Computed values

binary-encounter-Bethe (BEB) theory on Hartree-Fock orbitals with an ωB97M-V threshold gives gaseous TiCl3(NH3) (name: amminetrichlorotitanium) (remark: not checked against measurements; its ionization threshold is unsure; Hartree-Fock's electronic state may differ from DFT's) an electron-impact ionization rate coefficient (Maxwellian electrons, kT = 2 eV) of 3.6e-16 m³/s, an electron-impact ionization rate coefficient (Maxwellian electrons, kT = 3 eV) of 3e-15 m³/s, an electron-impact ionization rate coefficient (Maxwellian electrons, kT = 5 eV) of 2e-14 m³/s and an electron-impact ionization rate coefficient (Maxwellian electrons, kT = 10 eV) of 1.1e-13 m³/s.
transition-state theory with Eckart tunneling on PW6B95-D3(BJ)//ωB97X-D3(BJ) gives the gas-phase reaction WF6 + Si(OCH3)(OSiH3)3 → W(OSi(OSiH3)3)F5 + CH3F (second reactant: a molecular model of a methoxy group; surface modeled: silica) (remark: not checked against measurements) a log10 of the rate constant in cm³ molecule⁻¹ s⁻¹ (100 °C, high-pressure limit) of -45.7, a log10 of the rate constant in cm³ molecule⁻¹ s⁻¹ (200 °C, high-pressure limit) of -39.4, a log10 of the rate constant in cm³ molecule⁻¹ s⁻¹ (300 °C, high-pressure limit) of -35.2 and a log10 of the rate constant in cm³ molecule⁻¹ s⁻¹ (400 °C, high-pressure limit) of -32.3.
r2SCAN meta-GGA gives wurtzite GaN alloyed with La at 33.3% of the cation sites ((0001) film, biaxial strain ε = +3%, one Ga32La16N48 quasirandom cell, no domain walls) (remark: the same calculation in r2SCAN+rVV10 missed its lab check) a piezoelectric constant d33,f of a clamped film (along its normal) of 5.52 pm/V.
HSE06 on r2SCAN geometries gives an O atom (bonded to 3 In and 1 Zn; 3.43 Å from the defect) at an O vacancy (charge +2; the missing O was bonded to 3 In and 2 Zn; nearest metals In at 2.0 Å, In at 2.4 Å, Zn at 2.5 Å, Zn at 2.7 Å and In at 2.7 Å) in amorphous In-Zn oxide (In:Zn = 1:1) (remark: such values missed their lab check; a learned potential made the glass; the sign means little, as η is near 1) a quadrupole coupling C_Q of ¹⁷O of 1.64 MHz.
transition-state theory on HSE06-D3(BJ)//r2SCAN+rVV10 gives the reaction H* + H* → H2(g) (recombinative desorption) at the two atoms of one dimer (Si-H and Si-H) on H/Si(001)-(2×1) with ε∥ = +1.5% (cell cross-section 2.44 nm² parallel to the surface) (remark: r2SCAN+rVV10 missed its lab check on barriers) a log10 of the rate constant of crossing the barrier in s⁻¹ (400 °C) of -5.9, a log10 of the rate constant of crossing the barrier in s⁻¹ (600 °C) of -1.4, a log10 of the rate constant of crossing the barrier in s⁻¹ (800 °C) of 1.3 and a log10 of the rate constant of crossing the barrier in s⁻¹ (1000 °C) of 3.3.
DD-PBE0 on HSE06 geometries gives the V_Si–H_i center in 4H-SiC (P6_3mc, no. 186) (4H, q = -1, S = 1, Si(h) site, approx. C_3v) a net spin on all the C atoms of 1.86 electrons, a net spin on all the H atoms of 0.04 electrons and a net spin on all the Si atoms of 0.10 electrons.
r2SCAN meta-GGA predicts that a free-standing [110] NW (diameter 1.47 nm) of Al (Fm-3m, no. 225) (30-atom repeat unit, axial transport at 300 K) (remark: not checked against measurements) has a ballistic conductance of 21.5 G₀, a ballistic conductance per cross-sectional area of 0.986 ×10¹⁵ S/m², a ratio to the bulk's ballistic conductance per area of 0.718 and a ratio to the bulk's conductivity (at the same constant relaxation time) of 0.579.
harmonic transition-state theory on optB88-vdW//rev-vdW-DF2 predicts that the reaction Ru(C2H5)Cp(CO)2* → RuCp(CO)2* + C2H5* on Ru(0001) precovered with 3.8 NH per nm² (1.59 nm² of surface per periodic cell) (remark: the same calculation in rev-vdW-DF2 missed its lab check on clean surfaces' barriers; may be too fast, as any rise to the separated fragments isn't counted) has a log10 of the forward rate constant in s⁻¹ (200 °C) of 6.2, a log10 of the forward rate constant in s⁻¹ (300 °C) of 7.5, a log10 of the forward rate constant in s⁻¹ (400 °C) of 8.5 and a log10 of the reaction probability per collision from the gas (300 °C, if the layer doesn't block it) of 0.0.
r2SCAN+rVV10 predicts that Hf0.5Zr0.5O2 in the polar orthorhombic Pca2_1 structure with Ca replacing 3.12% of the cations and O vacancies on 1.56% (compensating) and 3.12% (uncompensated) of the O sites (0 GPa, Zr16Hf15CaO61 quasirandom supercell, single configuration, single domain, 1-axis on the long axis, 3-axis on the polarization vector as defined from cubic fluorite) has a clamped-ion piezoelectric constant e33 of 0.59 C/m², an internal-strain part of the piezoelectric constant e33 of -1.81 C/m² and a clamped-ion elastic constant C33 of 424 GPa.
ωB97M-V//ωB97X-D3(BJ) predicts that the gas-phase dissociative electron attachment e⁻ + Nb(vinyl)Cl4 → Nb(vinyl)Cl3 + Cl⁻ (remark: not checked against measurements) has a thermochemical threshold energy at 0 K of -0.60 eV.
r2SCAN meta-GGA gives the Σ57 (871)[-111] symmetric tilt grain boundary in fcc Cu (remark: not checked against measurements; a lower structure may exist; the work of separation may be too high; may not be converged; may depend on the cell's size) a work of separation of 3.11 J/m².
ωB97M-V//ωB97X-D3(BJ) gives the gas-phase dissociation HfBr(NMe2)⁺ → Hf(NMe2) + Br⁺ (remark: not checked against measurements; includes a large, rough spin-orbit shift) a dissociation energy at 0 K of 9.55 eV.